Simulation summary

Formula  Space group  Functional  Result
pyrite PtN₂  -  r2SCAN, averaged at 300 K, over all directions  average effective mass of holes 0.31 m_0
Ga2SiSe  I-42d  r2SCAN, averaged at 300 K, over all directions  average effective mass of holes 0.48 m_0
ZnAl₄As₄Se  R3m  r2SCAN+rVV10, averaged at 300 K  average effective mass of holes 0.86 m_0
Zn2Al2O5  R3m  r2SCAN, without spin-orbit coupling, averaged at 300 K, over all directions  average effective mass of holes 3.02 m_0
GdBiTe₃  R3m  r2SCAN+rVV10, without spin-orbit coupling, averaged at 300 K, over all directions  average effective mass of holes 0.67 m_0
Ho₃CrO₆  R-3  r2SCAN+rVV10, without spin-orbit coupling, averaged at 300 K, over all directions  average effective mass of holes 6.55 m_0
ThOSe  P4/nmm  r2SCAN, averaged at 300 K, over all directions  average effective mass of holes 0.49 m_0
ZnAl2O4 spinel  Fd-3m  r2SCAN+rVV10, averaged at 300 K  average effective mass of holes 1.81 m_0
CdZn4O5  I-4m2  r2SCAN, averaged at 300 K, over all directions  average effective mass of holes 1.95 m_0
cubic double perovskite Ba₂YBiO₆  -  r2SCAN+rVV10, without spin-orbit coupling, averaged at 300 K, over all directions  average effective mass of holes 2.17 m_0
antiperovskite Ca₃BiN  Pm-3m  r2SCAN+rVV10, without spin-orbit coupling, averaged at 300 K, over all directions  average effective mass of holes 0.27 m_0
Cu3VTe3Se  R3m  r2SCAN+rVV10, without spin-orbit coupling, averaged at 300 K, over all directions  average effective mass of holes 0.46 m_0
Ag₂InGaO₄  P2/m  r2SCAN, averaged at 300 K, over all directions  average effective mass of holes 1.06 m_0
stannite-type Cu₂ZnSnS₄  -  r2SCAN+rVV10, averaged at 300 K  average effective mass of holes 0.74 m_0
wurtzite AlN  -  r2SCAN+rVV10, without spin-orbit coupling, averaged at 300 K, over all directions  average effective mass of holes 1.01 m_0
YBi₁₅O₂₄  Pm  r2SCAN, averaged at 300 K, over all directions  average effective mass of holes 3.98 m_0
monoclinic AlNbO₄  -  r2SCAN+rVV10, averaged at 300 K  average effective mass of holes 3.97 m_0
calcite-type GaBO₃  R-3c  r2SCAN+rVV10, averaged at 300 K  average effective mass of holes 2.38 m_0
NaNiIO6  P312  r2SCAN+U+rVV10, without spin-orbit coupling, averaged at 300 K, over all directions  average effective mass of holes 6.08 m_0
MgSbO₂Cl  P2₁/m  r2SCAN+rVV10, averaged at 300 K  average effective mass of holes 1.15 m_0
CuCdAlTe₃  C222₁  a calculation of effective masses (r2SCAN on HSE06's structure, without spin-orbit coupling)  average effective mass of holes 0.85 m_0; minimum eigenvalue of the hole effective-mass tensor 0.81 m_0; hole effective mass in the heaviest direction 0.90 m_0; hole DOS mass 1.81 m_0; splitting between the top two valence bands at the VBM 0.02 eV; closest approach in energy of the top valence band to the next lower band around the VBM 0.01 eV
CaPbAl₄O₈  Imm2  r2SCAN+rVV10, averaged at 300 K  average effective mass of holes 4.23 m_0
Ag2CdGeS4  Pmn21  r2SCAN+rVV10, averaged at 300 K  average effective mass of holes 0.86 m_0
enargite-type Cu₃PS₄  -  r2SCAN, averaged at 300 K, over all directions  average effective mass of holes 1.05 m_0